DFT results

optPBE-vdW gives ordered Cd₀.₅Zn₀.₅S₀.₅Se₀.₅ in No. 25 (biaxial ε∥ = +2.4%, (001) plane) a volume of 25 Å³/atom.

r2SCAN meta-GGA predicts that HgAg₂GeSSe₃ in No. 8 (biaxial ε∥ = +1%, (001) plane) has a lowest Γ-point phonon frequency excluding acoustic modes (imaginary reported as negative) of 18.24 cm⁻¹.

r2SCANh gives Al2NP in Pmn21 (-2% biaxial strain in the (001) plane) a calculated energy gap of 1.1 eV.

HSE12 predicts that GaNb₂P in No. 166 has a DOS near EF (about ±0.2 eV) of 0.446 states/eV per atom and an average Fermi velocity of 5.340 10⁵ m/s.

rVV10 predicts that GeAsSe in Pnna (+3% biaxial strain in the (001) plane, other dimensions held) (remark: without LO-TO splitting) has an ω_max(Γ) of 282 cm⁻¹.

r2SCAN meta-GGA gives ordered In₀.₅Al₀.₅Sn in No. 123 a lowest Γ-point phonon frequency excluding acoustic modes (imaginary reported as negative) of 26.31 cm⁻¹.

HISS predicts that CoPdO₂ delafossite (2.5 GPa) has a DOS near EF (about ±0.2 eV) of 0.067 states/eV per atom.

r2SCAN+D3(BJ)-ATM predicts that ordered Ba₀.₅Sr₀.₅Al₂O₄ in No. 162 has an effective mass of electrons of 0.41 m₀.